DFT results

When the (110) surface of Hg4Te3S [I-42m] is calculated with r2SCAN, the surface energy is 0.16 J/m².
When CoMn2O4 [I41/amd] is calculated with r2SCAN, the volume is 10.7 Å³ per atom.
When TlBi(011) surface [P21/m, monoclinic] is calculated with RPBE, the work function is 3.66 eV.
When TlInS [P31m, trigonal] is calculated with r2SCAN+rVV10, the density is 7.21 g/cm³, the energy above competing phases is 58 meV/atom, the cohesive energy is 3.11 eV/atom and the states at Fermi level is 0.05 per eV per atom.
We ran r2SCAN+D4 on Pt2AlTe6 [P-31m, trigonal] and found that its exfoliation energy is 25.9 meV/Å² and its exfoliation energy without the dispersion term is 7.61 meV/Å².
When LiCo2Ga [Fm-3m, cubic] (nonmagnetic calculation) is calculated with r2SCAN, the formation energy is 0.12 eV per atom.
When PdSeO3 [C2/m, monoclinic] (gap: HSE06, wavelength: 589, thickness: 500) is calculated with r2SCAN+rVV10, the computed Kane energy of the transition across the least direct gap is 0.00 eV.
When CaSn4Te5 [I4/mmm] (temperature: 300, doping: 20) is calculated with r2SCAN, the complexity factor with 10²⁰ electrons per cm³ at 300 K is 3.9, the ratio of the best axis's peak power factor with electrons at 300 K to the worst axis's at that doping is 3.0, the complexity factor with 10²⁰ holes per cm³ at 300 K is 7.6 and the ratio of the best axis's peak power factor with holes at 300 K to the worst axis's at that doping is 1.5.
When MgSb2Te4 [R-3m, rhombohedral] is calculated with r2SCAN+rVV10, the computed band gap is 0.61 eV.
We ran r2SCAN+rVV10, without spin-orbit coupling, at 300 K on SrLaAuS3 [Cmcm, orthorhombic] and found that its density-of-states mass of the electrons is 0.32 mₑ and its density-of-states mass of the holes is 1.36 mₑ.
We ran r2SCANh on Ba8Cr7SbF40 [P1] and found that its computed band gap is 4.57 eV.
We ran r2SCAN on D024 ZrPd3(0001) surface and found that its surface energy is 1.72 J/m².
We ran r2SCAN on Hf4BeN2(012) surface [Cmcm, orthorhombic] and found that its work function is 4.09 eV.
When MgPtBi [F-43m] is calculated with r2SCAN, the shear modulus is 33 GPa and the Young's modulus is 88 GPa.
When a neutral missing zinc atom (VZn) in ZnSe is calculated with r2SCAN+rVV10, the change of the net moment by a vacancy is 0.00 μB.
We ran HSE06 on HfTe7S8O32 [P1, triclinic] and found that its volume is 15.6 Å³ per atom.
When antiperovskite Ca3BiN [Pm-3m, cubic] is calculated with r2SCAN+rVV10, the electrons' distance to the next band at their edge is 0.00 eV, the holes' least distance to the next band, among the states near their edge is 0.00 eV, the hole mass in the lightest direction is 0.27 mₑ, the hole mass in the heaviest direction is 0.27 mₑ, the distance from the holes' edge to the other spin's is 0.00 eV and the holes' distance to the next band at their edge is 0.00 eV.
When ZnFeSi2O6(110) surface [C2/c, monoclinic] is calculated with r2SCAN+rVV10 (remark: about 0.8 eV less on a face of like energy), the semilocal electron affinity is 3.92 eV and the semilocal ionisation energy is 4.82 eV.
We ran r2SCAN+rVV10 on NaGaP [C2/m, monoclinic] and found that its volume is 19.9 Å³ per atom.
We ran r2SCAN on Ag18NiN6Se5O18 [P3, trigonal] and found that its density is 6.57 g/cm³, its energy above competing phases is 380 meV/atom and its cohesive energy is 3.15 eV/atom.
When tin replacing sulfur (SnS) in ZnAlPS [R3m, rhombohedral] is calculated with r2SCAN, against HSE06's band edges, the defect's donor level, below the conduction-band bottom is 1.80 eV, the defect's acceptor level, above the valence-band top is 1.76 eV and the defect's deepest level, from the nearer band edge is 1.25 eV.
We ran r2SCAN on Hf11N12(2-30) surface [P-1, triclinic] (remark: on (2−30), O next to Hf, H to Hf and N) and found that its barrier to splitting adsorbed H2O in r2SCAN is 0.06 eV and its transition-state energy for splitting H2O in r2SCAN is -0.854 eV.
When ScNiBiO [P4/nmm] is calculated with r2SCAN, the formation energy is -1.58 eV per atom.
When La2ZrO5(101) surface [Pnma, orthorhombic] is calculated with r2SCAN+rVV10, the surface energy is 1.07 J/m².
We ran the study of a defect (r2SCAN, against HSE06's band edges) on fluorine in an interstitial position (F_i) in ZnIn4P4S [R3m, rhombohedral] and found that its defect's formation energy in mid-gap, under the growth that favours it is 0.25 eV and its interstitial's formation energy in mid-gap, from its element is -3.24 eV.
We ran r2SCAN on YHf2N3(131) surface [C2/m, monoclinic] and found that its work function is 1.72 eV.
We ran r2SCAN on Lu5Te7(001) surface [C2/m, monoclinic] (different surface termination) and found that its surface energy is 0.36 J/m².
When the (110) surface of Ga7AlP8 [F-43m] is calculated with r2SCAN+rVV10, the semilocal electron affinity is 3.79 eV and the semilocal ionisation energy is 5.59 eV.
We ran r2SCAN on the (11-20) surface of Bi6SbO12 [R-3] and found that its surface energy is 0.19 J/m².
When monoclinic CuO (double counting: following, kelvin: 600) is calculated with r2SCAN+DMFT at 600 K, the magnetic ions' share of the states at the poorer edge of the gap by DMFT, taken as 0 if there is no gap or a wide band sets it is 57 %.
When Ca2Sn3O8 [C2/m] is calculated with HSE06, the computed least direct gap is 4.59 eV and the computed band gap with spin-orbit coupling is 4.32 eV.
We ran r2SCAN on VO2(010) surface [C2, monoclinic] and found that its surface energy is 0.83 J/m².